DFT results

formula & case & method & remark & energy of the proposed path's top above the separately adsorbed reactants [eV] \\
\hline
surface reaction MoBr$_4$(ads) + H(ads) → MoBr$_3$(ads) + HBr(ads) on Mo(110) bearing 10.7 preadsorbed H per nm² & surface cell area 1.12 nm² & RPBE//rev-vdW-DF2 & it may split as it lands; the barrier may be too high, as the path starts above the reactants' lowest state; no saddle, and the path may rise further & 2.98 \\
surface reaction ZrHCl$_3$* + H* → ZrCl$_3$* + H$_2$* on D0₂₃-structured ZrAl$_3$(110) terminated by Al & - & optB88-vdW//rev-vdW-DF2 & the same calculation in rev-vdW-DF2 missed its lab check; a stray imaginary mode, so a lower structure may lie near; no saddle was found on the path & 1.05 \\